Simulation summary

formula & symmetry & case & theory & remark & surface energy γ [J/m2] & experiment \\
\hline
PdAl & P2$_{1}$3 & (001) slab, film thickness 4.9 Å & DFT-PBE & - & 1.38 & - \\
hcp palladium & - & (0001) slab, film thickness 9.1 Å & DFT-PBE & - & 1.23 & Pd (fcc, Fm-3m): mean surface energy = 2.1 J/m² \\
LiPbOI & C2/m & (010) slab, film thickness 4.1 Å & MACE-MPA-0 (machine-learned potential) & - & 0.23 & - \\
TiNbC$_{2}$ & R-3m & (10-10) slab, film thickness 5.4 Å & DFT-PBEsol & - & 4.01 & - \\
AlHfN$_{2}$F & P-6m2 & (11-20) slab, film thickness 11.6 Å & PET-MAD-S 1.6 (machine-learned potential) & - & 1.45 & - \\
cuprostibite (dicopper antimonide) & - & (100) slab, film thickness 8.1 Å & DFT-PBEsol & doubtful: it includes the strain energy of another functional's geometry & 1.00 & - \\
SnGeO$_{4}$ & Pmn2$_{1}$ & (100) slab, film thickness 6.1 Å & DFT-PBEsol & - & 1.45 & - \\
beta-FeB & Pnma & (001) surface, 4.0 Å film & DFT-PBEsol & doubtful: it includes the strain energy of another functional's geometry & 3.57 & - \\
zircon (ZrSiO$_{4}$) & - & (110) slab, film thickness 4.6 Å & MACE-MPA-0 (machine-learned potential) & - & 1.13 & - \\
Sc2GaN3 & I4/mmm & (001) surface, 13.2 Å film & BLYP & doubtful: it includes the strain energy of another functional's geometry & 0.63 & - \\
B$_{2}$NP & P3m1 & (11-20) slab, film thickness 8.6 Å & DFT-PBEsol & - & 0.05 & - \\
W3Mo & Cmmm & (010) surface, 6.7 Å film & DFT-PBE & - & 3.20 & - \\
FeCo$_{2}$ & P-3m1 & (0001) slab, film thickness 6.2 Å & DFT (LDA) & doubtful: it includes the strain energy of another functional's geometry & 2.67 & - \\
Mg$_{2}$PtSi & P6$_{3}$/mmc & (10-10) slab, film thickness 7.4 Å & DFT (LDA) & - & 1.63 & - \\
Ga3PAs2 & Imm2 & (010) surface, 17.8 Å film & DFT-PBEsol & - & 0.70 & - \\
CsRbGa$_{2}$S$_{4}$ & C2 & (100) slab, film thickness 14.1 Å & PBE+D4 & doubtful: it includes the strain energy of another functional's geometry & 0.25 & - \\
delafossite copper indium oxide & - & (11-20) slab, film thickness 10.1 Å & PBEsol+D3 & doubtful: it includes the strain energy of another functional's geometry & 1.18 & - \\
HfVO4 & Cmmm & (010) surface, 13.3 Å film & PET-OMat-S (machine-learned potential) & - & 0.76 & - \\
lanthanum aluminate & I4/mcm & (100) slab, film thickness 10.8 Å & PBE+D3(BJ) & doubtful: it includes the strain energy of another functional's geometry & 1.64 & - \\
GdGaO3 & C2/m & (001) surface, 11.6 Å film & DFT-PBEsol & - & 1.72 & - \\
YInN$_{2}$ & P4/mmm & (110) slab, film thickness 4.8 Å & DFT-PBE & - & 0.76 & - \\
TiW2 & Fmmm & (100) surface, 6.3 Å film & DFT-r2SCAN & doubtful: it includes the strain energy of another functional's geometry & 3.41 & - \\
MgCdZn2O4 & Amm2 & (010) surface, 8.0 Å film & PW91 & doubtful: it includes the strain energy of another functional's geometry & 2.11 & - \\
C40 chromium disilicide & - & (0001) slab, film thickness 4.2 Å & LAK & doubtful: it includes the strain energy of another functional's geometry & 1.99 & - \\
HfZr2N3 & C2/m & (010) surface, 14.4 Å film & optB88-vdW & doubtful: it includes the strain energy of another functional's geometry & 3.05 & - \\
CuPt-ordered InGaSb$_{2}$ & - & (11-20) slab, film thickness 6.8 Å & PBE+D3(BJ) & doubtful: it includes the strain energy of another functional's geometry & 0.57 & - \\
HfPtGe$_{2}$ & Pmn2$_{1}$ & (100) slab, film thickness 7.6 Å & DFT-PBE & doubtful: it includes the strain energy of another functional's geometry & 1.30 & - \\
Mg$_{3}$Zn$_{2}$O$_{5}$ & Immm & (001) slab, film thickness 15.0 Å & MACE-MPA-0 (machine-learned potential) & - & 1.90 & - \\
ferroelectric lithium tantalate & R3c & (11-20) slab, film thickness 5.1 Å & MACE-MPA-0 (machine-learned potential) & - & 0.95 & - \\
dinickel germanide & P6$_{3}$/mmc & (10-10) slab, film thickness 13.8 Å & DFT (LDA) & doubtful: it includes the strain energy of another functional's geometry & 2.16 & - \\
LaMnRuSi$_{2}$ & I-4m2 & (100) slab, film thickness 8.1 Å & DFT-PBEsol & - & 2.00 & - \\
ReP$_{3}$ & Pnma & (001) slab, film thickness 7.8 Å & DFT-PBE & - & 1.90 & - \\